Compound & Symmetry & Case & Theory & Remark & Result \\
\hline
Ge$_{2}$Pd$_{2}$Pt & Cmc2$_{1}$, No. 36 & (100) surface, 7.6 Å thick & HSEsol & doubtful & density of states within about 0.2 eV of the Fermi level 0.270 states/eV per atom \\
SrRhGa3 & I4mm & (100) surface, 8.7 Å film & rev-vdW-DF2 & - & density of states within about 0.2 eV of the Fermi level 0.629 states/eV per atom \\
MgAgCuIn & F-43m & (110) surface, 9.2 Å film & TM & doubtful & density of states within about 0.2 eV of the Fermi level 0.287 states/eV per atom \\
CuLaNiY & Amm2, No. 38 & (110) surface, 8.5 Å thick & DFT (r2SCAN) & - & density of states within about 0.2 eV of the Fermi level 1.000 states/eV per atom \\
zirconium monosulfide & P4/nmm, No. 129 & (100) surface, 16.1 Å thick & rev-vdW-DF2 & - & density of states within about 0.2 eV of the Fermi level 0.566 states/eV per atom \\
Heusler GaPd$_{2}$Sc & - & - & hybrid DFT (HSE06) & - & density of states within about 0.2 eV of the Fermi level 0.386 states/eV per atom; mean Fermi velocity 8.001 10⁵ m/s \\
Pt$_{2}$Ta & I4/mmm, No. 139 & - & DFT-LDA & - & density of states within about 0.2 eV of the Fermi level 0.413 states/eV per atom; mean Fermi velocity 5.151 10⁵ m/s; shear modulus (Hill average) 75.70 GPa; Young's modulus (Hill average) 209.0 GPa; elastic constant C11 335.3 GPa; elastic constant C12 314.1 GPa \\
InMgPt$_{2}$ & - & (100)-oriented slab, film thickness ca. 8 Å, Miller indices {110} in the underlying tetragonal lattice, Cd substitution at the outermost In positions & vdW-DF2 & - & density of states within about 0.2 eV of the Fermi level 0.394 states/eV per atom \\
AgCu2Zn3 & P4/mmm & - & r²SCAN+SOC & - & density of states within about 0.2 eV of the Fermi level 0.237 states/eV per atom \\
Au7Ag2 & P-31m & (10-10) surface, 8.6 Å film & r²SCAN+D4+SOC & doubtful & density of states within about 0.2 eV of the Fermi level 0.219 states/eV per atom \\
HfCu2 & P6/mmm & (11-20) surface, 10.6 Å film & optB88-vdW & - & density of states within about 0.2 eV of the Fermi level 0.796 states/eV per atom \\
Au$_{3}$Mg$_{2}$Ti & P4/mmm, No. 123 & - & vdW-DF-C09 & - & density of states within about 0.2 eV of the Fermi level 0.527 states/eV per atom; spin polarisation near the Fermi level 14.73 %; largest spin moment on one atom 0.765 μB \\
AgCu4 & I4/mmm & (110) surface, 7.5 Å film & GAM & doubtful & density of states within about 0.2 eV of the Fermi level 0.329 states/eV per atom \\
FeCo3 & P-3m1 & (10-10) surface, 4.2 Å film & DFT (PBEsol) & - & density of states within about 0.2 eV of the Fermi level 1.183 states/eV per atom; spin polarisation near the Fermi level -65.52 %; largest spin moment on one atom 2.779 μB \\
Zr4NiCu & P4/mcc & (101) surface, 8.0 Å film & hybrid DFT (HSE06) & - & density of states within about 0.2 eV of the Fermi level 0.908 states/eV per atom \\
CuFePd$_{3}$ & Cmcm, No. 63 & (100) surface, 7.8 Å thick & HISS & doubtful & density of states within about 0.2 eV of the Fermi level 0.170 states/eV per atom; spin polarisation near the Fermi level -15.48 % \\
Cu$_{2}$InSi & P2$_{1}$/m, No. 11 & (001) surface, 12.5 Å thick & DFT (r2SCAN) & - & density of states within about 0.2 eV of the Fermi level 0.340 states/eV per atom \\
Ca$_{3}$Mg$_{4}$ & I4/mmm, No. 139 & (101) surface, 11.1 Å thick & DFT (PBEsol) & doubtful & density of states within about 0.2 eV of the Fermi level 0.760 states/eV per atom \\
Al$_{4}$AuPd & P4/mmm, No. 123 & (101) surface, 10.3 Å thick & DFT-LDA & - & density of states within about 0.2 eV of the Fermi level 0.392 states/eV per atom \\
Ga$_{2}$NTa$_{4}$ & Pbam, No. 55 & (100) surface, 7.2 Å thick & hybrid DFT (HSE06) & - & density of states within about 0.2 eV of the Fermi level 0.498 states/eV per atom \\
CoHfPt$_{2}$ & I4/mmm, No. 139 & (100) surface, 7.8 Å thick & hybrid DFT (HSE06) & - & density of states within about 0.2 eV of the Fermi level 0.359 states/eV per atom; spin polarisation near the Fermi level -26.49 %; largest spin moment on one atom 2.064 μB \\
Rh$_{4}$Sr$_{3}$Zn$_{2}$ & C2/m, No. 12 & (110) surface, 8.0 Å thick & MS-PBEl & - & density of states within about 0.2 eV of the Fermi level 0.805 states/eV per atom \\
AlGa$_{2}$Pd$_{4}$Sc & R$\bar{3}$m, No. 166 & (10$\bar{1}$0) surface, 5.1 Å thick & rev-vdW-DF2 & - & density of states within about 0.2 eV of the Fermi level 0.388 states/eV per atom \\
gold & R$\bar{3}$m, No. 166 & (0001) surface, 14.3 Å thick & PBEsol+D3(BJ) & - & density of states within about 0.2 eV of the Fermi level 0.315 states/eV per atom \\
HfMo$_{2}$Nb$_{6}$ & C2/m, No. 12 & (100) surface, 9.8 Å thick & HISS & - & density of states within about 0.2 eV of the Fermi level 0.867 states/eV per atom \\
In$_{2}$PdSr$_{2}$ & - & (001)-oriented slab, about 11 Å thick, orientation given in the ordered crystal's axes, with tin in place of the outermost indium & DFT (r2SCAN) & - & density of states within about 0.2 eV of the Fermi level 0.469 states/eV per atom \\
Rh$_{7}$V$_{3}$ & C2/m, No. 12 & (110) surface, 14.5 Å thick & HSEsol & - & density of states within about 0.2 eV of the Fermi level 0.557 states/eV per atom \\
Hf$_{3}$Ir$_{2}$Mn & P4/mmm, No. 123 & - & mBEEF & - & density of states within about 0.2 eV of the Fermi level 0.405 states/eV per atom \\
manganese disilicide & I4/mmm, No. 139 & (001) surface, 11.0 Å thick & DFT (PBEsol) & - & density of states within about 0.2 eV of the Fermi level 0.579 states/eV per atom; spin polarisation near the Fermi level 28.77 %; largest spin moment on one atom 0.926 μB; magnetocrystalline anisotropy (positive for an easy axis) 0.003 meV/atom; magnetocrystalline anisotropy per area of the film (positive for an easy axis) 0.038 mJ/m²; orbital moment of the most magnetic element 0.000 μB \\
Al$_{2}$BaSi$_{2}$ & I4/mmm, No. 139 & (101) surface, 16.0 Å thick & DFT (PBEsol) & - & density of states within about 0.2 eV of the Fermi level 0.288 states/eV per atom \\
ScMnSi & - & (100) film, about 8 Å thick (on the ordered crystal's own axes), with Fe for the outermost Mn & rVV10 & - & density of states within about 0.2 eV of the Fermi level 0.810 states/eV per atom; spin polarisation near the Fermi level -10.18 %; largest spin moment on one atom 1.865 μB \\
Y2Sc3 & I4/mmm & - & BEEF-vdW & - & density of states within about 0.2 eV of the Fermi level 1.790 states/eV per atom \\